Computed values

Calculations on Ba5Al4HfO13 (space group P63/mmc) with DFT-r2SCAN yield an enthalpy of formation of -3.27 eV per atom.
Calculations on GaSe containing 10^17 Cd atoms/cm³, grown at 900 °C and anion richness 1 (0 = anion-poor, 1 = anion-rich) with VASP (PBEsol with hybrid band edges) yield a log10 of the free hole concentration p in cm⁻³ of 15.97, an acceptor level measured from the valence-band edge of 0.177 eV and a dopant chemical potential relative to saturation of -0.377 eV.